formula, space group, method, result
La4GaCBi, Cmcm, DFT (r2SCAN), mean atoms-in-molecules (AIM) basin volume for La 26.2 Å³; mean atoms-in-molecules (AIM) basin volume for Ga 44.2 Å³; mean atoms-in-molecules (AIM) basin volume for C 18.2 Å³; mean atoms-in-molecules (AIM) basin volume for Bi 49.3 Å³
Sr2AgF6, Cmce, DFT (r2SCAN), mean atoms-in-molecules (AIM) basin volume for Ag 16.5 Å³; mean atoms-in-molecules (AIM) basin volume for Sr 16.3 Å³; mean atoms-in-molecules (AIM) basin volume for F 15.2 Å³
Hf3Sn, Pm-3m, DFT (r2SCAN), mean atoms-in-molecules (AIM) basin volume for Hf 19.3 Å³; mean atoms-in-molecules (AIM) basin volume for Sn 28.3 Å³
Sc6SnGe2Se3, C2/m, DFT (r2SCAN), mean atoms-in-molecules (AIM) basin volume for Sc 11.7 Å³; mean atoms-in-molecules (AIM) basin volume for Sn 35.0 Å³; mean atoms-in-molecules (AIM) basin volume for Ge 31.2 Å³; mean atoms-in-molecules (AIM) basin volume for Se 30.6 Å³
EuSeO3, Pnma, DFT (r2SCAN), mean atoms-in-molecules (AIM) basin volume for Eu 18.0 Å³; mean atoms-in-molecules (AIM) basin volume for Se 13.4 Å³; mean atoms-in-molecules (AIM) basin volume for O 14.3 Å³
CsRb2PaS4, C2/m, r²SCAN+rVV10, mean atoms-in-molecules (AIM) basin volume for Cs 35.7 Å³; mean atoms-in-molecules (AIM) basin volume for Rb 28.9 Å³; mean atoms-in-molecules (AIM) basin volume for Pa 19.4 Å³; mean atoms-in-molecules (AIM) basin volume for S 34.4 Å³
Sn5PTe4, Imm2, r²SCAN+rVV10, mean atoms-in-molecules (AIM) basin volume for Sn 25.1 Å³; mean atoms-in-molecules (AIM) basin volume for P 28.3 Å³; mean atoms-in-molecules (AIM) basin volume for Te 36.3 Å³
Rb2PbIn2O6, C2/m, DFT (r2SCAN), mean atoms-in-molecules (AIM) basin volume for Rb 24.3 Å³; mean atoms-in-molecules (AIM) basin volume for Pb 14.4 Å³; mean atoms-in-molecules (AIM) basin volume for In 12.3 Å³; mean atoms-in-molecules (AIM) basin volume for O 15.6 Å³
Heusler Co2ZrSn, -, DFT (r2SCAN), mean atoms-in-molecules (AIM) basin volume for Co 14.6 Å³; mean atoms-in-molecules (AIM) basin volume for Zr 13.3 Å³; mean atoms-in-molecules (AIM) basin volume for Sn 18.9 Å³
VCo6Al5, Cmmm, DFT (r2SCAN), mean atoms-in-molecules (AIM) basin volume for V 9.3 Å³; mean atoms-in-molecules (AIM) basin volume for Co 17.2 Å³; mean atoms-in-molecules (AIM) basin volume for Al 5.2 Å³
Co4(C2O4)(PO4)2·2H2O, P21/c, r²SCAN+U+rVV10, mean atoms-in-molecules (AIM) basin volume for Co 9.7 Å³; mean atoms-in-molecules (AIM) basin volume for H 1.6 Å³; mean atoms-in-molecules (AIM) basin volume for C 4.1 Å³; mean atoms-in-molecules (AIM) basin volume for P 2.8 Å³; mean atoms-in-molecules (AIM) basin volume for O 14.1 Å³
As5Te7I, Cm, r²SCAN+rVV10, mean atoms-in-molecules (AIM) basin volume for As 22.2 Å³; mean atoms-in-molecules (AIM) basin volume for Te 35.3 Å³; mean atoms-in-molecules (AIM) basin volume for I 37.1 Å³